Computed values

Q: What does r2SCAN meta-GGA give for cubic Ba3InO (Pm-3m, no. 221)?
A: The density of states within about 0.2 eV of the Fermi level is 0.938 states/eV per atom.